formula; system; theory; remark; result
amorphous InGaZnO4 with a low mass density of 5.24 g cm⁻³; 96 O atoms, quenched, defect-free, sample ID 4; r2SCAN meta-GGA; "such values missed their lab check; a learned potential made the glass"; "mean size of the quadrupole coupling C_Q of ¹⁷O (over all) 4.26 MHz; mean size of the quadrupole coupling C_Q of ¹⁷O (over the 69 bonded to 3 metals) 4.96 MHz; mean size of the quadrupole coupling C_Q of ¹⁷O (over the 27 bonded to 4 metals) 2.46 MHz"
methylated amorphous SiO2 (a model of SiOCH), with 2.8 Si-CH3 and 1.4 OH per nm²; reaction OH* + EtSH → SEt* + H2O (EtSH = ethanethiol), 1.45 nm² cell, gas at 10 Pa; transition-state theory on r²SCAN+rVV10; "this method missed its lab check on sticking probabilities; one patch of a glass that a learned potential made; the slab may have a lower form; with estimated vibrations"; "Arrhenius activation energy of the reaction from the adsorbed state (250 °C) 1.59 eV; log10 of the prefactor of the reaction from the adsorbed state in s⁻¹ (250 °C) 11.5; log10 of the rate constant of the reaction from the adsorbed state in s⁻¹ (250 °C) -3.9; log10 of the reverse rate constant in s⁻¹ (250 °C) 3.8; log10 of the reaction probability per collision (250 °C) -15.0"